First-principles data

## Al2O3 on (110) In0.5Ga0.5As, As atom (bonded to 1 Si at 2.42 Å, 1 Ga at 2.48 Å and 1 In at 2.67 Å; bonded to the added Si; 0.5 Å into the In0.5Ga0.5As from the interface) at a Ga dangling bond (backed by three As) with Si in place of the Ga (charge +1; spin moment 1 μB; 1.0 Å into the In0.5Ga0.5As from the interface) in a stack
HSE06 hybrid DFT results
remark: one small model of the interface; the alloy is an ordered stand-in
intrinsic-atomic-orbital (IAO) charge of As (ground state): -0.22 e

## Ti2N (#136), P interstitial, most stable site, P takes a site of N and pushes that atom out, P next to 6 Ti, host N displaced off the lattice sites
r2SCAN meta-GGA results
Bader charge of P: -2.20 e
Bader volume of P: 21.2 Å³

## ZrSiO4 (I41/amd), La on Zr's site next to a vacancy of O, charge +2, spin 1/2, about C1 symmetry, nucleus: O with 1 Si at 1.65 Å and 2 Zr at 2.12 to 2.88 Å, with the most spin
PBEsol on HSE06 geometries results
remark: the defect's images may have set the spin's place
isotropic ¹⁷O hyperfine coupling a: -30.2 MHz
axial ¹⁷O hyperfine coupling b (A∥ = a + 2b): -68.4 MHz
quadrupole coupling eQVzz/h of ¹⁷O: -6.35 MHz
net spin on the atom (in its Voronoi cell): 0.433 electrons

## 4H-SiC (P63mc), Cl on C's site next to Sc on Si's site, 4H polytype, charge 0, Cs symmetry, atom: the defect's Cl, with 3 Si and 1 Sc as neighbours
r2SCAN meta-GGA results
on-site force constant (stiffest axis, with all other atoms held): 12.2 eV/Å²
on-site force constant (middle axis, with all other atoms held): 10.4 eV/Å²
on-site force constant (softest axis, with all other atoms held): 8.12 eV/Å²

## NbAl3 (#139), vacancy-mediated Au diffusion, on Al's site, paired with a vacancy of Al
optB86b-vdW on r2SCAN geometries results
remark: the same calculation in r2SCAN missed its lab check
activation energy of diffusion at a fixed vacancy concentration: 1.69 eV

## HfZrO4 (Pc), La on Zr's site next to N on O's site, polar orthorhombic phase, Hf and Zr in alternate (001) planes, charge +1, spin 1/2, on the O site with 2 Hf and 2 Zr at a mean 2.19 Å, about C1 symmetry, nucleus: N with 1 O at 1.35 Å, 1 Hf at 2.14 Å, 1 Zr at 2.17 Å and 1 La at 2.67 Å, part of the defect and with the most spin
PBEsol on HSE06 geometries results
isotropic ¹⁴N hyperfine coupling a: 14.6 MHz
axial ¹⁴N hyperfine coupling b (A∥ = a + 2b): 30.8 MHz
quadrupole coupling eQVzz/h of ¹⁴N: -5.61 MHz
net spin on the atom (in its Voronoi cell): 0.590 electrons

## cubic BAs, Mn dopant on a B site, net spin 3 μB at charge +1 and 4 μB at charge 0
HISS results
remark: may be a broken-symmetry spin state; such values missed their lab check
vertical emission energy if radiative (electron capture at charge +1): 1.99 eV
vertical photoionization energy (hole release from charge +1): 0.16 eV

## excess sulfur atom in a-Ti42Si8N50, in one cell, at the most stable site, with nearby atoms Ti 2.37, Ti 2.48, Ti 2.53, Ti 2.57 Å away, without zero-point energy
PBEsol on rescaled r2SCAN geometries results
remark: not checked against measurements; a site's energy may be too low, if the glass itself settled; a most stable site has a host atom moved to another place, and a lower one may have been missed; a learned potential made the glass
solution energy at the most stable site (per atom, from triplet S2 gas): -3.16 eV

## CF4 adsorbed on hydroxylated rutile SnO2(110), with 4.7 terminal OH and 4.7 bridging OH per nm², coverage 0.78 per nm², intact
RPBE-D3//r2SCAN+rVV10 results
remark: not checked against measurements; depends on the slab's thickness
adsorption energy (negative if bound): -0.14 eV

## Al (#225), vacancy–B defect pair (V_Al–B_i)
r2SCAN meta-GGA results
relaxation volume (216-site supercell): 4.4 Å³
distance from the defect atom to the nearest Al atom: 2.10 Å
distance from the B defect atom to the center of the vacant site: 1.85 Å

## Cu (#225), ordered Ga-for-Cu substitution (1 per 16 Cu sites), neutral Cu15Ga cell of symmetry Im-3m
DFT (PBEsol) results
mean lattice constant a (of the host's cell): 3.582 Å

## zincblende ZnS (#216), As dopant on a Zn site, with the pure elements as reservoirs
rev-vdW-DF2 with HSE06 band edges results
remark: not checked against measurements
formation energy with Fermi level in mid gap: 3.06 eV
most stable charge with Fermi level in mid gap: 1 e

## monoclinic HfO2, Cu–La defect pair (Cu_i–La_Hf), charge +1, spin 1/2, about C1 symmetry, nucleus: O with 1 Cu at 1.91 Å, 2 Hf at 2.14 to 2.15 Å and 1 La at 2.42 Å, 1.91 Å from the atom with the most spin
r2SCAN on HSE06 geometries results
net spin on the atom (in its Voronoi cell): 0.105 electrons

## rutile TiO2 (#136), Rh dopant on a Ti site, charge +2, spin 3/2, about C2 symmetry
HSE06 hybrid DFT results
remark: the ground state is unsure
net spin on all the O atoms: 1.76 electrons
net spin on all the Rh atoms: 1.31 electrons
net spin on all the Ti atoms: -0.07 electrons

## product complex for the gas-phase protonolysis reaction AlH(CH3)2 + H2O2 → AlH(CH3)(OOH) + CH4, singlet
r2SCAN-D4//ωB97X-D3(BJ) results
remark: not checked against measurements
enthalpy at 298 K relative to the separated reactants: -169.3 kJ/mol

## the gas-phase protolysis SiHF(CH3)2 + HF → SiHF2CH3 + CH4
r2SCAN-D4//ωB97X-D3(BJ) results
reaction enthalpy at 298 K: -156.5 kJ/mol

## Ta (Im-3m), randomly placed Mg atoms on Ta sites, 3.0 per 100 lattice sites, atoms at rest, averaged over directions
r2SCAN + Kubo-Greenwood on PBEsol geometries results
residual resistivity: 15.7 μΩ cm
residual resistivity per defect concentration: 5.2 μΩ cm per % of sites

## a-GeSe, reaction Ge-Se + H2O → Ge-OH + H-Se of one molecule with one Ge-Se bond, at one 2.47 Å bond picked as typical, with the attacked Ge bonded to 2 Se and 2 Ge, and the leaving Se to 3 Ge at angles of 111° and 116° to the bond
r2SCAN+rVV10 results
remark: not checked against measurements; a learned potential made the glass
energy of the molecule beside the bond before it reacts (relative to the free gas and the empty glass): -0.19 eV

## Ge(100)-(2×1):H, one H per surface dimer atom, reaction Ge-H* + AlCl3 → Ge-AlCl2* + HCl (ligand exchange on a hydrogen-ended surface), 1.28 nm² cell
RPBE//r2SCAN+rVV10 results
remark: not checked against measurements; other bonds change too
reaction energy (from the separated reactants to the separated products): 0.92 eV
reaction energy (from the separated reactants to the adsorbed products, before desorption): 0.81 eV
desorption energy of the gaseous product: 0.11 eV

## amorphous In-Ga-Zn oxide (In:Ga:Zn = 1:4:1), Ga atom (neighbours O at 1.92, 1.96, 1.98 and 2.01 Å; nearest metal Ga at 2.91 Å; 2.07 Å from the defect) with the most spin in its sphere at an O vacancy holding one H (charge 0; as H on metal; the missing O was bonded to 2 Ga; nearest metals Ga at 1.7 Å, Ga at 2.1 Å, Ga at 2.7 Å, Zn at 2.8 Å and Zn at 3.1 Å)
HSE06 on r2SCAN geometries results
remark: a learned potential made the glass; it may ionize in a larger cell; this form is never the stable one in HSE06
net s spin on the atom (in its PAW sphere): 0.079 electrons
net p spin on the atom (in its PAW sphere): 0.076 electrons
net d spin on the atom (in its PAW sphere): 0.014 electrons

## breaking of the Zr-O bond in a cluster model of ZrO2, Zr(OH)F2-OZr(OH)3, on reaction with H3PO4 in the aqueous phase, 3 further explicit waters, etchant at 1 mol/L, a path on which the metal first binds the new group
ωB97M-V/SMD//B3LYP-D4 results
remark: this method missed its lab check; includes the metal's uptake of water; the metal may hold too few waters; forms with a further bridge, which can be much lower, were left out
electronic energy of the third intermediate relative to the separated reactants (with the bond whole and a new group other than water on the metal): -227.3 kJ/mol
electronic energy of the fourth transition state relative to the separated reactants (Zr-O breaks): -178.1 kJ/mol
electronic energy of the product complex relative to the separated reactants: -190.1 kJ/mol

## zinc-blende GaP (F-43m), interstitial P, net spin 0 μB at charge +1 and 1 μB at charge 0, in a metastable form at charge 0
HISS results
remark: the carrier changes its orbital on the way; such barriers missed their lab check, and real ones can be far lower
Marcus capture barrier (hole capture at charge 0): 1.14 eV

## gaseous MoOCl(OEt), name: chloro(ethoxo)oxomolybdenum
G0W0@ωB97X-D3(BJ)//ωB97X-D3(BJ) results
remark: not checked against measurements
binding energy of occupied level 7 (counted from the highest, with levels of like energy grouped): 12.4 eV
binding energy of occupied level 8 (counted from the highest, with levels of like energy grouped): 12.5 eV
binding energy of occupied level 9 (counted from the highest, with levels of like energy grouped): 13.6 eV
binding energy of occupied level 10 (counted from the highest, with levels of like energy grouped): 13.8 eV
binding energy of occupied level 11 (counted from the highest, with levels of like energy grouped): 14.1 eV
binding energy of occupied level 12 (counted from the highest, with levels of like energy grouped): 14.1 eV

## F absorbed interstitially just under the Si-terminated TaSi2(10-12) surface, the most weakly bound atom of an adsorbed layer of 4.9 F atoms/nm² (5 per cell), with the others left on the surface, most stable site 2.15 to 4.3 Å deep
BEEF-vdW on rescaled rev-vdW-DF2 geometries results
remark: the same calculation in rev-vdW-DF2 missed its lab check on pure metals; a host atom moved far off its site
energy relative to F on the surface: 3.88 eV